Crystal; System; Theory; Bader charge of the Hf atom [e]; Total Bader charge of the ligands [e]; Outward displacement of the Hf atom [Å]; Length of the Hf atom's shortest bond to the surface [Å]; Number of the Hf atom's remaining bonds to the surface
HfF4(100) surface; top Hf atom (originally bonded to 6 F) carrying 2 NH2 (the surface has 2 F fewer), 1.52 nm^2 surface supercell; r2SCAN+rVV10; 2.76; -1.09; 0.03; 2.02; 4